Relaxed structures from a DFT study of these cases:
- an O vacancy with 2 N in place of 2 O beside it near the interface of amorphous Al2O3 on amorphous SiO2
- an O vacancy near the interface of amorphous Al2O3 on amorphous SiO2

They can include metastable forms and reference structures, such as a clean host or a free molecule. Learned potentials proposed many of the starting structures, and made any amorphous part.

A periodic cell (Al52N2O145Si35, charge +3, net moment 1 μB), relaxed in r2SCAN:
234
Lattice="11 0 0 0 11 0 0 0 24.3453" pbc="T T T"
Al 2.398 8.36 0.024
Al 5.361 0.987 0.112
Al 2.48 2.876 0.114
O 2.874 6.308 0.183
Si 7.09 7.354 0.243
O 4.196 8.675 0.346
O 1.029 1.921 0.399
Si 8.886 5.108 0.437
O 4.044 2.114 0.491
Al 5.994 4.746 0.565
O 2.378 10.25 0.57
Al 0.888 0.171 0.749
Al 10.502 2.768 0.871
O 9.42 1.507 1.234
O 7.648 4.305 1.178
O 6.037 6.474 1.175
Al 9.795 7.742 1.217
O 8.04 8.26 1.248
O 1.797 7.927 1.648
Al 3.836 9.979 1.589
O 5.138 0.168 1.718
O 9.555 6.013 1.656
O 2.614 3.683 1.751
Al 2.357 6.261 1.905
O 5.42 4.044 2.064
Al 4.145 2.895 2.157
O 10.867 3.52 2.443
O 0.593 10.784 2.484
Al 8.487 1.2 2.623
O 10.454 8.473 2.612
Al 1.221 9.109 2.843
O 7.486 10.765 2.834
Al 5.394 6.715 2.896
O 5.737 8.404 2.941
Al 7.358 9.014 2.852
Al 7.09 4.053 2.999
Al 10.301 5.141 3.024
O 1.163 5.497 2.968
O 7.074 2.222 3.121
O 3.023 9.793 3.137
Al 1.502 3.63 3.171
O 3.646 6.378 3.178
Al 5.895 0.814 3.256
O 4.377 1.941 3.62
O 8.719 4.423 3.717
Al 0.318 0.765 3.914
O 1.611 1.938 3.86
O 9.612 1.292 4.001
O 6.288 5.537 3.951
O 8.295 8.193 4.08
Al 10.146 7.944 4.338
O 2.729 4.006 4.433
O 10.195 6.177 4.459
O 0.958 8.449 4.471
Al 3.805 10.175 4.644
O 5.48 10.699 4.594
Al 2.973 5.697 4.743
Al 3.094 2.246 4.946
Al 9.111 5.105 5.439
Al 9.479 2.182 5.51
O 0.241 10.813 5.464
O 2.962 0.444 5.578
O 10.928 3.136 5.632
O 3.48 8.695 5.597
Al 6.159 5.857 5.765
Al 7.895 8.081 5.833
O 4.309 5.662 5.879
Al 1.787 8.246 5.948
O 8.427 3.497 6.043
O 7.932 6.243 6.086
O 1.881 6.497 6.138
O 9.808 8.408 6.089
O 7.89 9.905 6.138
Al 6.449 10.903 6.1
O 6.065 7.631 6.218
O 6.504 1.569 6.315
Al 9.65 10.215 6.471
Al 1.581 0.051 6.576
O 3.369 2.882 6.674
O 9.477 1.024 6.827
Al 4.671 8.454 6.852
Al 7.085 2.99 6.984
O 6.023 4.405 6.97
O 10.137 5.3 6.986
Al 10.862 3.735 7.241
Al 4.247 4.409 7.19
O 5.45 9.989 7.169
O 1.632 9.392 7.379
O 1.256 1.273 7.793
Al 1.742 5.851 7.787
O 1.431 4.136 7.909
Al 9.572 6.366 8.242
Al 2.454 2.68 8.27
O 10.037 10.21 8.282
Al 10.481 1.036 8.387
O 3.378 5.815 8.437
O 3.979 8.666 8.509
O 10.091 2.824 8.574
O 8.518 7.735 8.734
O 7.32 2.915 8.771
O 4.199 3.53 8.892
N 0.382 6.508 8.916
Al 5.671 9.692 8.891
Al 2.433 9.293 8.997
O 7.306 10.456 9.128
O 8.56 5.283 9.295
Al 8.763 9.458 9.271
Al 5.859 3.572 9.459
O 5.076 0.253 9.598
Al 8.869 3.47 9.688
Al 7.277 6.594 9.671
O 5.872 5.313 9.807
O 6.149 8.144 9.777
O 1.865 2.595 9.996
Al 4.069 5.391 10.018
O 2.49 10.727 10.012
Al 6.75 0.783 10.258
O 10.924 0.772 10.271
O 1.932 8.082 10.392
O 8.452 1.508 10.581
Al 0.525 6.931 10.712
Al 1.62 1.077 10.87
O 5.927 2.522 10.906
O 9.101 9.955 10.925
O 10.268 3.999 11.012
Al 4.153 10.877 11.019
Si 9.575 0.444 11.176
Al 1.203 3.766 11.232
O 4.19 6.785 11.238
O 10.065 7.552 11.264
N 3.108 4.31 11.366
O 7.456 6.941 11.433
Al 5.779 7.885 11.503
O 4.139 9.181 11.505
Si 3.101 7.968 11.572
O 6.02 0.07 11.819
O 7.864 3.918 11.755
O 1.073 5.669 11.931
O 3.116 0.869 12.054
O 0.944 2.322 12.342
Si 6.513 3.163 12.304
Si 8.86 7.216 12.263
Si 9.344 4.317 12.365
O 9.926 0.751 12.722
O 5.412 4.211 12.882
O 9.257 5.789 12.946
O 2.273 7.71 12.929
Si 3.783 4.119 12.992
O 5.987 8.362 13.127
O 6.881 1.992 13.341
Si 6.277 0.465 13.393
Si 10.708 1.988 13.415
Si 1.714 6.245 13.406
O 8.621 8.335 13.369
O 9.812 3.327 13.521
Si 3.381 1.149 13.668
O 3.408 2.764 13.782
O 2.993 5.312 13.761
O 4.807 0.53 14.063
Si 7.216 8.797 14.055
O 7.229 10.439 14.163
O 2.256 0.358 14.471
O 0.612 6.35 14.54
O 0.107 1.64 14.91
O 7.141 8.066 15.456
Si 1.151 0.636 15.637
Si 0 6.507 16.072
O 0.439 10.302 16.119
O 9.783 5.473 16.339
O 10.429 7.997 16.325
O 1.882 1.356 16.84
Si 6.906 7.954 17.038
O 1.223 6.215 17.061
Si 10.76 9.315 17.212
O 5.451 7.316 17.285
O 8.211 1.233 17.628
O 7.87 6.794 17.61
O 7.056 9.491 17.583
O 1.706 3.745 17.692
Si 8.876 5.542 17.708
O 8.21 4.051 17.898
O 3.208 8.297 17.918
O 9.501 10.009 17.924
Si 1.9 2.237 18.177
Si 1.916 5.267 18.167
O 3.479 5.673 18.167
Si 8.05 10.66 18.171
Si 4.241 7.104 18.297
O 0.721 8.929 18.435
Si 8.038 2.58 18.587
O 3.327 2.018 18.905
O 9.836 6.012 18.922
Si 2.22 8.984 18.988
O 0.765 1.714 19.232
O 6.551 2.337 19.222
O 2.649 10.508 19.206
O 1.224 5.391 19.634
O 7.474 10.902 19.685
O 9.09 2.522 19.843
Si 3.377 0.751 19.92
O 4.707 7.227 19.857
O 4.9 0.374 20.174
Si 6.375 1.013 20.168
Si 10.76 5.781 20.225
O 2.34 8.134 20.358
Si 0.831 1.348 20.825
O 9.921 4.713 21.089
Si 3.656 7.505 21.064
O 2.412 1.141 21.2
Si 9.638 3.161 21.235
O 10.958 0.065 21.279
O 10.963 6.942 21.298
O 0.085 2.528 21.643
O 6.569 1.477 21.681
O 3.348 6.181 21.922
O 4.274 8.623 22.053
O 9.848 9 22.155
O 8.565 2.918 22.424
Si 10.06 10.556 22.544
Si 10.974 7.887 22.586
O 8.653 0.315 22.701
Si 7.692 1.607 22.819
O 1.471 8.355 22.935
O 2.46 4.041 23.229
Si 3.421 5.324 23.285
Si 5.067 9.119 23.335
O 5.199 10.688 23.361
O 6.454 8.287 23.478
O 4.944 4.85 23.59
O 7.979 6.162 23.895
O 10.393 7.363 24.005
O 10.781 10.534 23.97
O 6.869 1.795 24.196
O 10.007 4.134 24.249

A periodic cell (Al52N2O145Si35, charge +4), relaxed in r2SCAN:
234
Lattice="11 0 0 0 11 0 0 0 24.3453" pbc="T T T"
Al 2.413 8.415 0.041
Al 5.362 1.06 0.12
Al 2.49 2.942 0.154
O 2.886 6.386 0.234
Si 7.102 7.452 0.249
O 1.028 1.988 0.362
Si 8.872 5.19 0.433
O 4.203 8.761 0.358
O 4.071 2.206 0.515
Al 5.989 4.859 0.608
O 2.366 10.325 0.571
Al 0.871 0.248 0.728
Al 10.519 2.861 0.839
O 9.441 1.591 1.205
O 7.64 4.389 1.189
O 6.055 6.587 1.206
Al 9.837 7.806 1.194
O 8.085 8.356 1.229
Al 3.831 10.085 1.581
O 5.148 0.257 1.736
O 9.54 6.087 1.657
O 1.875 8.045 1.698
O 2.616 3.722 1.799
Al 2.39 6.374 1.965
O 5.42 4.154 2.104
Al 4.164 2.984 2.186
O 10.899 3.6 2.414
O 0.617 10.932 2.488
Al 8.498 1.327 2.595
O 10.524 8.584 2.552
Al 7.408 9.151 2.795
Al 1.27 9.258 2.843
O 7.501 10.894 2.798
O 1.155 5.587 2.948
Al 5.428 6.83 2.944
Al 7.097 4.16 3.029
Al 10.3 5.209 3.012
O 5.811 8.512 2.977
O 7.085 2.329 3.143
Al 1.516 3.76 3.222
O 3.676 6.5 3.244
O 3.055 9.965 3.155
Al 5.923 0.916 3.267
O 4.393 2.044 3.657
O 8.743 4.461 3.738
Al 0.32 0.93 3.896
O 9.615 1.457 3.982
O 1.598 2.106 3.993
O 6.312 5.63 3.989
O 8.399 8.442 4.054
Al 10.2 8.073 4.268
O 10.169 6.33 4.377
O 2.771 4.157 4.471
O 0.972 8.611 4.482
Al 3.852 10.378 4.652
O 5.544 10.879 4.681
Al 3.058 5.83 4.842
Al 3.149 2.428 5.019
Al 9.405 2.499 5.399
Al 9.134 5.257 5.413
O 0.266 10.961 5.43
O 10.794 3.57 5.493
O 3.025 0.633 5.615
O 3.538 8.891 5.58
Al 7.823 8.263 5.73
Al 6.207 5.972 5.815
Al 1.862 8.429 5.944
O 4.373 5.805 5.983
O 7.975 6.457 6.009
O 8.353 3.729 6.126
O 6.072 7.784 6.088
O 9.872 8.487 6.123
O 7.956 10.084 6.105
Al 6.47 0.072 6.224
O 1.976 6.684 6.154
Al 9.682 10.527 6.33
Al 1.613 0.24 6.559
O 6.522 1.712 6.611
O 9.51 1.322 6.7
O 3.422 3.096 6.771
Al 4.712 8.575 6.827
O 10.236 5.645 6.878
Al 7.099 3.19 7.193
Al 10.88 4.066 7.159
O 6.067 4.628 7.158
O 1.723 9.621 7.342
O 5.606 10.007 7.276
Al 4.291 4.615 7.377
Al 10.008 7.257 7.476
O 1.242 1.531 7.683
O 1.415 4.401 7.906
Al 1.75 6.151 7.875
O 10.083 10.513 8.094
Al 10.509 1.319 8.284
Al 2.389 2.901 8.267
O 10.129 3.085 8.476
O 8.738 8.023 8.499
O 4.003 8.688 8.497
O 3.372 5.88 8.55
N 0.482 7.321 8.604
O 7.384 3.122 9.001
O 8.571 5.479 9.034
Al 2.488 9.42 8.983
Al 5.703 9.521 8.995
Al 8.904 9.668 9.043
O 4.23 3.67 9.107
O 7.338 10.255 9.352
Al 8.969 3.905 9.502
Al 7.752 6.9 9.46
O 6.221 7.836 9.647
O 5.129 0.067 9.699
Al 5.881 3.626 9.815
O 2.548 10.915 9.919
O 1.764 2.74 9.958
O 10.946 0.911 10.16
Al 3.863 5.337 10.196
Al 0.129 8.052 10.282
Al 6.727 0.563 10.485
O 5.652 5.252 10.518
O 1.857 8.462 10.491
O 9.922 9.58 10.548
Al 1.673 1.18 10.813
O 8.443 0.903 10.878
O 5.949 2.313 11.032
Si 9.836 0.163 11.126
O 10.085 3.983 11.053
O 3.964 6.913 11.137
Al 4.124 10.879 11.107
O 7.823 6.791 11.232
Al 0.978 3.678 11.259
Al 5.881 7.007 11.279
O 10.436 7.155 11.542
N 2.813 4.421 11.716
Si 2.979 8.095 11.686
O 3.821 9.388 11.89
O 3.141 1.048 12.041
O 7.652 3.841 12.021
O 5.88 10.934 11.953
O 1.512 5.21 12.157
O 0.861 2.229 12.307
Si 9.046 6.973 12.319
Si 6.408 2.92 12.501
Si 9.176 4.111 12.472
O 10.269 0.303 12.673
O 6.011 7.81 12.823
O 5.203 3.872 13.04
O 2.179 7.603 12.998
O 9.23 5.561 13.124
Si 3.614 4.035 13.297
O 8.598 8.161 13.302
Si 10.697 1.716 13.383
O 9.643 2.933 13.432
Si 6.128 0.26 13.52
O 6.847 1.744 13.508
Si 1.819 6.164 13.6
Si 3.258 1.108 13.701
Si 7.071 8.425 13.867
O 3.1 2.695 14.034
O 3.104 5.327 14.139
O 6.951 10.047 14.142
O 4.675 0.519 14.176
O 2.127 0.195 14.367
O 0.568 6.216 14.566
O 0.026 1.478 14.917
O 6.955 7.718 15.294
Si 1.114 0.494 15.61
Si 10.985 6.395 16.098
O 0.446 10.166 16.158
O 9.793 5.338 16.371
O 10.39 7.876 16.356
O 1.894 1.267 16.755
Si 6.859 7.815 16.895
O 1.232 6.144 17.069
Si 10.731 9.196 17.233
O 5.411 7.247 17.303
O 7.088 9.383 17.339
O 7.829 6.688 17.526
O 8.186 1.137 17.569
O 1.714 3.665 17.654
Si 8.85 5.459 17.703
O 8.19 3.968 17.905
O 3.156 8.187 17.927
O 9.479 9.913 17.93
Si 1.908 2.144 18.097
Si 8.008 10.544 18.061
Si 1.905 5.176 18.169
O 3.468 5.589 18.235
Si 4.221 7.024 18.33
Si 8.031 2.476 18.542
O 0.679 8.824 18.476
O 3.333 1.932 18.834
O 9.778 6.005 18.922
Si 2.188 8.918 18.988
O 2.644 10.441 19.14
O 0.77 1.619 19.156
O 6.547 2.226 19.187
O 1.167 5.293 19.614
O 7.379 10.74 19.56
O 9.088 2.412 19.796
Si 3.365 0.683 19.869
O 4.696 7.215 19.878
Si 6.363 0.89 20.115
O 4.874 0.298 20.176
Si 10.723 5.735 20.211
O 2.333 8.127 20.39
Si 0.83 1.316 20.761
O 9.829 4.667 21.026
O 2.402 1.08 21.142
Si 3.667 7.527 21.093
Si 9.638 3.1 21.165
O 10.923 0.084 21.28
O 10.993 6.844 21.328
O 0.128 2.553 21.535
O 6.629 1.367 21.617
O 3.345 6.225 21.966
O 4.291 8.666 22.054
O 9.902 8.961 22.121
O 8.616 2.81 22.383
Si 10.069 10.507 22.544
Si 0.009 7.85 22.573
O 8.633 0.207 22.733
Si 7.712 1.528 22.793
O 1.497 8.363 22.934
O 2.45 4.115 23.282
Si 3.418 5.389 23.337
Si 5.06 9.198 23.338
O 5.142 10.772 23.363
O 6.464 8.399 23.497
O 4.943 4.924 23.632
O 7.973 6.253 23.896
O 10.461 7.349 24.013
O 10.791 10.523 23.973
O 6.892 1.795 24.154
O 9.969 4.204 24.215

A periodic cell (Al52N2O145Si35, charge +4), relaxed in r2SCAN:
234
Lattice="11 0 0 0 11 0 0 0 24.3453" pbc="T T T"
Al 2.384 8.361 0.025
Al 5.332 0.987 0.109
Al 2.448 2.877 0.113
O 2.841 6.314 0.191
Si 7.064 7.371 0.224
O 4.182 8.677 0.329
O 0.995 1.918 0.382
Si 8.845 5.119 0.43
O 4.022 2.127 0.479
Al 5.951 4.768 0.562
O 2.373 10.25 0.567
Al 0.883 0.166 0.733
Al 10.472 2.771 0.851
O 9.366 1.519 1.194
O 7.604 4.315 1.162
O 6.006 6.497 1.158
Al 9.769 7.746 1.214
O 8.015 8.277 1.229
Al 3.83 9.965 1.596
O 5.112 0.175 1.714
O 9.508 6.018 1.653
O 1.784 7.944 1.651
O 2.572 3.67 1.756
Al 2.32 6.273 1.913
Al 4.115 2.902 2.146
O 5.378 4.064 2.059
O 10.828 3.519 2.425
O 0.578 10.801 2.47
Al 8.45 1.221 2.602
O 10.435 8.492 2.598
Al 7.319 9.041 2.822
Al 1.206 9.123 2.843
O 7.452 10.788 2.817
O 1.105 5.495 2.939
Al 5.347 6.744 2.878
O 5.687 8.44 2.902
Al 7.045 4.075 2.994
Al 10.257 5.142 3.016
O 7.042 2.243 3.116
O 3.002 9.805 3.14
Al 1.461 3.643 3.18
O 3.603 6.392 3.19
Al 5.868 0.824 3.257
O 4.349 1.949 3.607
O 8.679 4.44 3.711
Al 0.289 0.776 3.899
O 1.568 1.963 3.887
O 6.246 5.566 3.926
O 9.589 1.322 3.968
O 8.256 8.232 4.053
Al 10.113 7.974 4.319
O 2.699 4.027 4.432
O 10.155 6.203 4.436
O 0.936 8.457 4.468
Al 3.784 10.184 4.649
O 5.458 10.723 4.614
Al 2.962 5.712 4.781
Al 3.085 2.256 4.93
O 0.222 10.841 5.447
Al 9.431 2.25 5.455
O 10.824 3.303 5.547
Al 9.09 5.132 5.458
O 2.945 0.464 5.571
O 3.461 8.715 5.607
Al 6.134 5.899 5.758
Al 7.865 8.116 5.82
O 4.3 5.688 5.892
Al 1.764 8.244 5.95
O 8.363 3.526 6.026
O 7.887 6.287 5.986
O 9.765 8.471 6.036
O 7.851 9.948 6.132
Al 6.404 10.934 6.14
O 1.88 6.505 6.163
O 6.038 7.679 6.235
O 6.462 1.606 6.358
Al 9.62 10.264 6.432
Al 1.565 0.057 6.57
O 3.394 2.914 6.636
O 9.474 1.088 6.766
Al 4.641 8.489 6.882
Al 7.05 3.038 7.025
O 6.025 4.467 6.969
O 10.056 5.355 7.014
Al 10.848 3.813 7.207
Al 4.266 4.445 7.227
O 5.407 10.033 7.235
O 1.602 9.402 7.355
O 1.248 1.323 7.745
O 1.461 4.147 7.788
Al 1.748 5.878 7.848
Al 2.457 2.706 8.226
O 10.044 10.27 8.22
Al 10.471 1.092 8.343
Al 9.69 6.357 8.402
O 10.093 2.877 8.532
O 3.417 5.755 8.471
O 3.932 8.638 8.533
O 7.296 2.958 8.798
O 8.561 7.726 8.77
O 4.222 3.4 8.85
Al 5.72 9.68 8.939
N 0.458 6.544 8.957
Al 2.351 9.22 8.981
O 7.35 10.447 9.105
Al 8.821 9.463 9.235
O 8.575 5.283 9.366
Al 5.828 3.515 9.559
Al 8.873 3.461 9.703
Al 7.304 6.584 9.708
O 5.15 0.176 9.785
O 6.146 8.132 9.804
O 5.867 5.278 9.86
O 2.4 10.744 9.895
O 1.857 2.674 9.961
Al 4.103 5.497 10.09
O 10.938 0.836 10.212
Al 6.849 0.727 10.333
O 8.528 1.558 10.501
O 1.975 8.138 10.505
Al 0.562 6.972 10.695
Al 1.573 1.159 10.839
O 9.227 9.969 10.861
Al 3.898 10.814 10.876
O 5.961 2.442 10.991
O 10.27 4.015 11.035
Si 9.612 0.477 11.136
Al 1.192 3.848 11.216
N 3.123 4.342 11.337
O 4.244 6.848 11.308
O 10.115 7.56 11.332
O 7.488 6.986 11.463
Al 5.856 7.946 11.565
O 4.145 9.252 11.6
Si 3.138 8.007 11.677
O 7.876 3.897 11.811
O 1.103 5.693 11.94
O 6.68 10.931 11.886
O 3.027 0.853 11.975
O 0.96 2.372 12.3
Si 8.893 7.239 12.309
Si 6.546 3.125 12.38
Si 9.352 4.329 12.394
O 9.957 0.79 12.682
O 5.428 4.197 12.885
Si 3.805 4.077 12.959
O 9.253 5.798 12.982
O 2.337 7.688 13.033
O 6.01 8.371 13.208
Si 6.468 0.414 13.398
Si 10.749 2.014 13.39
Si 1.738 6.219 13.431
O 8.643 8.371 13.403
O 6.922 2.002 13.463
Si 3.439 1.085 13.573
O 9.859 3.349 13.55
O 3.457 2.695 13.713
O 4.878 0.431 13.757
O 2.991 5.235 13.758
Si 7.246 8.79 14.141
O 7.231 10.413 14.403
O 2.374 0.305 14.466
O 0.629 6.298 14.56
O 0.212 1.62 14.854
O 7.206 7.965 15.499
Si 1.232 0.601 15.59
Si 0.006 6.477 16.078
O 0.48 10.278 16.059
O 10.451 7.976 16.313
O 9.77 5.467 16.355
O 1.927 1.306 16.827
O 1.215 6.177 17.086
Si 6.919 7.909 17.07
Si 10.78 9.318 17.158
O 5.452 7.287 17.304
O 8.194 1.217 17.615
O 7.058 9.454 17.602
O 1.692 3.695 17.695
Si 8.886 5.52 17.733
O 7.861 6.76 17.701
O 8.225 4.029 17.918
O 3.18 8.216 17.902
O 9.51 10.015 17.852
Si 8.057 10.636 18.148
Si 1.913 2.184 18.162
Si 1.918 5.213 18.169
O 3.487 5.61 18.161
Si 4.236 7.044 18.301
O 0.723 8.959 18.408
Si 8.048 2.555 18.582
O 3.335 1.991 18.913
O 9.863 5.979 18.94
Si 2.218 8.96 18.962
O 0.777 1.641 19.212
O 6.563 2.314 19.231
O 2.721 10.463 19.158
O 1.25 5.346 19.649
O 7.501 10.88 19.676
O 9.1 2.476 19.839
Si 3.397 0.712 19.91
O 4.677 7.195 19.863
O 4.922 0.346 20.184
Si 6.395 0.978 20.164
Si 10.788 5.739 20.238
O 2.312 8.126 20.346
Si 0.835 1.286 20.805
O 9.934 4.665 21.083
Si 3.628 7.501 21.064
O 2.413 1.057 21.185
Si 9.663 3.112 21.227
O 10.934 0.026 21.264
O 10.986 6.882 21.33
O 0.111 2.484 21.623
O 6.593 1.47 21.672
O 3.3 6.193 21.934
O 4.248 8.634 22.033
O 9.832 8.954 22.15
O 8.594 2.862 22.421
Si 10.047 10.506 22.532
Si 10.961 7.858 22.593
O 8.635 0.26 22.713
Si 7.7 1.567 22.834
O 1.454 8.373 22.929
O 2.417 4.048 23.234
Si 3.381 5.329 23.29
Si 5.043 9.129 23.316
O 5.175 10.7 23.342
O 6.433 8.302 23.453
O 4.905 4.855 23.583
O 7.959 6.181 23.881
O 10.416 7.339 24.026
O 10.776 10.512 23.959
O 6.857 1.772 24.191
O 9.96 4.137 24.234

A periodic cell (Al52N2O145Si35, charge +1, net moment 1 μB), relaxed in r2SCAN:
234
Lattice="11 0 0 0 11 0 0 0 24.3453" pbc="T T T"
Al 2.447 2.819 0.044
Al 5.421 1.05 0.081
O 0.886 2.011 0.226
O 3.935 8.937 0.224
O 2.98 6.089 0.329
Si 7.003 7.462 0.269
O 4.082 2.152 0.429
Si 8.79 5.228 0.466
Al 5.899 4.843 0.62
O 2.15 10.593 0.61
Al 0.449 0.374 0.837
Al 10.45 2.9 0.828
O 7.561 4.405 1.197
O 5.946 6.578 1.187
Al 9.772 7.791 1.188
O 8.006 8.352 1.234
O 9.631 1.413 1.264
O 1.735 8.109 1.53
Al 3.674 10.235 1.523
O 5.131 0.222 1.684
O 2.515 3.513 1.701
O 9.441 6.096 1.706
Al 2.305 6.449 1.873
Al 4.096 2.914 2.125
O 5.34 4.1 2.094
O 10.791 3.601 2.412
Al 8.513 1.272 2.608
O 10.411 8.524 2.593
O 0.467 10.859 2.564
Al 7.346 9.096 2.845
Al 1.151 9.207 2.824
O 7.485 10.848 2.813
O 1.126 5.581 2.866
Al 5.322 6.833 2.91
Al 7.065 4.15 3.034
O 5.726 8.505 2.965
O 7.066 2.287 3.07
Al 1.45 3.72 3.096
Al 10.23 5.207 3.05
O 2.972 9.92 3.096
Al 5.894 0.869 3.235
O 3.569 6.56 3.185
O 4.338 1.944 3.583
O 8.678 4.456 3.78
O 1.517 2.047 3.9
O 6.246 5.65 3.908
Al 0.257 0.858 3.979
O 9.562 1.416 4.041
O 8.269 8.32 4.095
O 2.747 4.085 4.288
Al 10.112 8.005 4.332
O 0.932 8.517 4.434
O 10.197 6.254 4.476
Al 3.785 10.266 4.603
O 5.477 10.805 4.647
Al 2.962 5.756 4.71
Al 3.034 2.332 4.894
O 2.935 0.513 5.546
Al 9.442 2.365 5.526
Al 9.118 5.205 5.488
O 3.475 8.777 5.543
O 0.217 10.896 5.491
O 10.856 3.383 5.633
Al 6.14 5.93 5.731
O 4.311 5.706 5.803
Al 7.877 8.163 5.849
Al 1.776 8.288 5.894
O 7.893 6.348 6.012
O 1.913 6.551 6.121
O 9.772 8.532 6.066
O 8.396 3.618 6.163
Al 6.356 10.978 6.207
O 6.019 7.698 6.325
O 7.806 9.975 6.25
Al 9.621 10.332 6.444
Al 1.589 0.099 6.592
O 6.473 1.608 6.6
O 3.268 3.002 6.563
O 9.457 1.146 6.798
O 6.023 4.485 6.873
Al 4.569 8.483 6.862
Al 7.064 3.103 7.127
Al 4.277 4.417 7.141
O 10.163 5.512 7.062
Al 10.894 3.937 7.265
O 1.641 9.428 7.294
O 5.281 10.037 7.298
O 1.261 1.373 7.753
Al 1.865 5.985 7.84
O 1.46 4.278 7.973
O 10.1 10.334 8.225
Al 10.497 1.178 8.325
Al 2.507 2.788 8.255
O 3.575 5.769 8.324
Al 9.917 6.62 8.377
O 10.104 2.955 8.542
O 3.724 8.255 8.513
O 4.288 3.342 8.715
O 8.62 7.868 8.758
O 7.282 3.24 8.913
N 0.724 7.058 8.887
Al 5.853 9.85 8.923
Al 2.013 8.879 8.987
O 7.401 10.591 9.135
Al 8.879 9.591 9.244
O 8.842 5.458 9.409
Al 4.584 6.776 9.39
Al 5.708 3.788 9.605
O 5.999 5.613 9.576
Al 7.517 6.646 9.643
Al 8.926 3.603 9.693
O 5.995 8.202 9.691
O 5.109 0.189 9.817
O 2.277 10.536 9.867
O 1.877 2.59 9.957
O 10.867 0.885 10.217
Al 6.785 0.887 10.383
O 8.472 1.636 10.54
Al 0.674 6.969 10.746
Al 1.537 1.079 10.777
O 2.055 8.117 10.771
Al 3.787 10.697 10.788
O 9.22 10.018 10.894
O 5.922 2.579 11.007
O 10.27 4.008 11.079
Si 9.551 0.548 11.156
O 4.395 6.92 11.233
Al 1.306 3.747 11.264
O 10.203 7.597 11.314
O 7.573 7.214 11.356
N 3.103 4.142 11.546
Al 5.919 8.07 11.572
O 4.222 9.266 11.691
Si 3.271 7.958 11.834
O 3.002 0.774 11.924
O 7.843 3.961 11.941
O 6.684 10.923 11.861
O 1.154 5.695 11.995
O 0.932 2.273 12.304
Si 8.969 7.318 12.282
Si 9.363 4.354 12.428
Si 6.508 3.156 12.451
O 9.851 0.84 12.718
O 9.246 5.857 12.941
Si 3.761 3.953 13.1
O 5.397 4.148 13.079
O 2.588 7.545 13.22
O 6.081 8.31 13.251
Si 6.442 0.367 13.386
Si 10.733 2.015 13.404
O 8.704 8.392 13.435
Si 3.411 0.957 13.535
O 6.878 1.954 13.459
Si 1.805 6.128 13.504
O 9.909 3.399 13.595
O 4.853 0.294 13.736
O 3.48 2.53 13.844
O 2.943 5.076 13.962
Si 7.299 8.768 14.188
O 2.309 0.149 14.38
O 7.237 10.395 14.4
O 0.64 6.298 14.58
O 0.224 1.599 14.857
Si 1.229 0.53 15.544
O 7.26 7.959 15.556
Si 0.059 6.405 16.116
O 0.397 10.271 16.053
O 9.783 5.437 16.365
O 10.559 7.909 16.411
O 2.03 1.202 16.742
O 1.251 5.981 17.095
Si 6.929 7.84 17.127
Si 10.806 9.294 17.204
O 5.475 7.169 17.329
O 8.238 1.131 17.617
O 7.896 6.702 17.74
O 7.039 9.382 17.682
O 1.648 3.512 17.784
Si 8.929 5.465 17.765
O 3.127 7.975 17.842
O 8.289 3.96 17.913
O 9.496 9.896 17.905
Si 1.937 1.98 18.145
Si 1.936 5.04 18.213
O 3.519 5.415 18.184
Si 8.063 10.571 18.197
Si 4.234 6.878 18.299
O 0.813 9.071 18.428
Si 8.108 2.482 18.581
O 3.35 1.855 18.921
Si 2.317 8.861 18.914
O 9.916 5.908 18.966
O 3.068 10.27 19.026
O 0.827 1.251 19.107
O 6.614 2.287 19.206
O 1.272 5.224 19.683
O 7.537 10.862 19.72
O 9.173 2.374 19.82
Si 3.491 0.555 19.889
O 4.655 7.094 19.86
Si 6.476 1.012 20.216
O 5.009 0.383 20.303
Si 10.809 5.615 20.287
O 2.327 8.076 20.324
Si 0.869 1.092 20.748
O 2.422 0.739 21.12
O 9.907 4.553 21.104
Si 3.639 7.486 21.08
Si 9.828 2.969 21.192
O 0.378 2.506 21.338
O 10.844 0.032 21.385
O 0.05 6.737 21.384
O 6.751 1.568 21.683
O 4.291 8.705 21.928
O 3.344 6.238 22.029
O 9.824 8.821 22.105
O 9.005 2.495 22.503
Si 10.969 7.774 22.596
Si 9.975 10.342 22.584
O 1.437 8.407 22.85
O 8.504 10.973 22.787
Si 7.829 1.436 22.861
O 2.529 3.982 23.153
Si 3.453 5.287 23.337
Si 4.945 9.242 23.276
O 5.149 10.809 23.276
O 5.013 4.838 23.532
O 6.302 8.397 23.553
O 7.909 6.292 23.913
O 10.694 10.323 24.035
O 10.471 7.278 24.056
O 7.011 1.716 24.228
O 9.858 4.231 24.234
Al 2.109 8.895 24.317
